NbReTe₄ (P6̄m2)
functional: rev-vdW-DF2
a: 3.652 Å
lattice constant c: 13.45 Å
density ρ: 8.441 g cm⁻³
average distance from each atom to its closest neighbor: 2.754 Å

Os3NiSb3As5 (Pm), -3% biaxial strain in the (001) plane, other dimensions held
functional: DFT (r2SCAN)
electronic DOS in a window of about ±0.4 eV centered on the Fermi energy: 0.237 states/eV per atom

Li₂InSb (P4/mmm)
functional: PBE+D3(BJ)
remark: doubtful: the k-mesh, or the interpolation on it, may be too coarse
cell volume per atom: 19.7 Å^3/atom

β-indium(II) selenide, -3% biaxial strain parallel to (0001)
functional: PET-OMAD-S+D3(BJ) (machine-learned potential)
E_strain: 13.16 meV per atom
mean in-plane stress σ_∥ (positive = tensile): -2.770 GPa